CoPdTe4 (P2/m) was studied in r2SCAN, where its N(E) within ~0.4 eV of E$_F$ equals 0.360 states/eV per atom. N substituting for Si in MgB2Si2 (Pnnm) (25% N) was studied in revPBE, where its N(E) within ~0.4 eV of E$_F$ equals 0.300 states/eV per atom.